First-principles data

At the DFT (r2SCAN) level, N₃Ti₂Y in I4/mmm (biaxially strained by +2% in the (001) plane, cell otherwise fixed) shows a nearest-neighbor distance averaged over all atoms of 2.100 Å, a min. Y–1NN distance of 2.302 Å and a longest Y–X distance (X = first-shell neighbor) of 2.356 Å.

At the DFT (r2SCAN) level, ordered PtSe₀.₁₂₅S₀.₈₇₅ in P1 (+0.8% uniaxial strain parallel to [010]) shows a mean atomic volume of 17.6 Å³/atom.

At the DFT (r2SCAN) level, SrNi2Sb2 in I4/mmm shows a mean atomic volume of 21.3 Å³/atom.

According to DFT-PBEsol, C₂InLa₆Sb in Fm3̄m has a mean atomic volume of 27.2 Å³/atom.

According to r2SCAN+D3(BJ), C₁₀H₆Al₂F₄N₄ in C2/m has a CBM effective mass of 3.04 m0.

According to DFT (r2SCAN), BaPd₂ in P6/mmm has an enthalpy of formation of -0.51 eV per atom.

At the mBEEF level, ScSe3 in Cmcm shows an electronic density of states near the Fermi level (within about 0.2 eV) of 0.154 states/eV per atom.

At the hybrid DFT (HSE06) level, Au₂SbSn in Pmc2₁ shows an electronic density of states near the Fermi level (within about 0.4 eV) of 0.385 states/eV per atom.

According to MACE-MPA-0 (machine-learned potential), Co₂Hf₃Ta₂ in C2/m (under 4 GPa) has a mean atomic volume of 16.9 Å³/atom.

At the HSE06+D3 level, Br₂I₂Ti in Cmmm shows a calculated lowest direct bandgap of 1.284 eV and a directional harmonic mean hole mass ⟨1/mh*⟩⁻¹ of 1.505 m0.

According to r2SCAN-L, TeS2 in P-3m1 has a calculated lowest direct bandgap of 0.490 eV.

According to MEAM (force field), bcc V (+1.5% uniaxial strain parallel to [111]) has a strain energy per atom of 1.246 meV/atom and a stress along the uniaxial loading direction (positive for tension) of 1.959 GPa.

According to hybrid DFT (HSE06), CaFe₂O₅Y in P4/mmm has a calculated electronic band gap of 0.00 eV.

At the DFT (r2SCAN) level, ordered Cu₂Cd₀.₅Hg₀.₅Br₄ in Amm2 shows a mean atomic volume of 27.3 Å³/atom.

According to AM05, Ru4RhNi in P3m1 (at 7.5 GPa) has an electronic density of states near the Fermi level (within about 0.2 eV) of 1.004 states/eV per atom.

According to optB88-vdW, Ba2N in R-3m (remark: doubtful: it includes the strain energy of another functional's geometry) has an enthalpy of formation of -0.64 eV per atom.

According to DFT (r2SCAN), ordered MoSn₀.₅Si₀.₅ in R3m has a crystallographic density Dx of 8.442 g/cm^3, a nearest-neighbor distance averaged over all atoms of 2.630 Å, a unit cell dimension a of 3.078 Å, a lattice parameter c of 24.36 Å and an average of the 6 shortest interatomic distances from the Si site of 2.562 Å.

According to HLE17, MoO₆Sn₂ in P4₂/mnm has a magnetization M of 0.22 μ_B/atom.

At the DFT-PBEsol level, IrZr in P4/mmm shows a Debye temperature ΘD from the average sound velocity of 249.1 K.

According to DFT (r2SCAN), Ga2NSb in P3m1 (at 15 GPa) has a mean atomic volume of 16.0 Å³/atom.

According to HSE12s, BaCa₂NP in P4/mmm has a calculated electronic band gap of 0.51 eV.

At the rVV10 level, C₆FeP₆Si₂ in P3̄1m shows a crystallographic density Dx of 2.204 g/cm^3, a nearest-neighbor distance averaged over all atoms of 1.765 Å, a unit cell dimension a of 6.992 Å, a lattice parameter c of 6.581 Å and an average of the 6 shortest interatomic distances from the Si site of 2.577 Å.

At the DFT (LDA) level, IrLi₂Mg in I4/mmm shows a lowest ω_opt(Γ) (< 0 if imaginary) of 130.5 1/cm.

According to mBJ, O₄WZn₂ in C2/c has a calculated electronic band gap of 1.34 eV.